Calculated properties

## Ti$_2$MnGeO$_6$ in P$\bar{3}$1m
r²SCAN+U results
magnetization M: 0.50 μ_B/atom

## VZrSbO$_7$ in P2$_1$/c
r²SCAN+rVV10 results
magnetization M: 0.00 μ_B/atom

## Ni$_4$FeSbTe$_2$ in Pc
r2SCAN results
magnetization M: 0.00 μ_B/atom

## LaF in P4$_2$/m
r2SCAN results
remark: the magnetic order is undecided
magnetization M: 0.06 μ_B/atom